Simulation summary

* gaseous BF2Br, name: bromodifluoroborane: B2GP-PLYP-D3(BJ)//ωB97X-D3(BJ) (remark: not checked against measurements; the ion is at best metastable) EA_adiab 0.02 eV, vertical detachment energy of the anion 1.77 eV
* zinc at the coincidence-lattice interface of rhodium (111) with the titanium-terminated (111) face of TiN, solute at the most open of the Rh sites, 1.00 nm² of interface per solute, matching 16:13 surface unit cells, rotated 13.9°, TiN at -0.4% and -0.4% strain: DFT-r2SCAN (remark: not checked against measurements; an idealized interface, with no sites tried inside the TiN) energy of the segregated solute minus that of the solute on a substitutional site in bulk Rh 0.44 eV
* the reaction Ti(C6H6)2(g) + 3 [Al(CH3)2Cl]2(g) + 9/2 H2(g) → Al3Ti(s) + 3 Al(CH3)Cl2(g) + 2 C6H6(g) + 9 CH4(g): r2SCAN+rVV10//rev-vdW-DF2 (remark: this method missed its lab check, putting depositions too far uphill) reaction energy (electronic) -3.22 eV, reaction Gibbs energy at 200 °C with all gaseous species at partial pressures of 1 bar -5.92 eV, reaction Gibbs energy at 300 °C with all gaseous species at partial pressures of 1 bar -6.59 eV, reaction Gibbs energy at 400 °C with all gaseous species at partial pressures of 1 bar -7.23 eV
* Ca7Tl3N2 in Cmmm, r2SCAN structure, axes c < a < b: PBEsol + Boltzmann transport with a constant mean free path (remark: the same calculation in r2SCAN missed its lab check; a component's sign depends on the scattering that is assumed; may not be converged; so anisotropic that a polycrystal's value can lie far from the mean) ordinary RH at 295 K (H ∥ a, low-field limit, negative if electron-like) -0.689 ×10⁻¹⁰ m³/C, ordinary Hall coefficient R0 at 295 K in a weak field parallel to b (negative for electron-like carriers) 0.865 ×10⁻¹⁰ m³/C, normal Hall coefficient at 295 K in a weak magnetic field parallel to c (negative for n-type conduction) 14.7 ×10⁻¹⁰ m³/C, ordinary Hall coefficient R0 in the weak-field limit at 295 K, averaged over directions (negative for electron-like carriers) 4.96 ×10⁻¹⁰ m³/C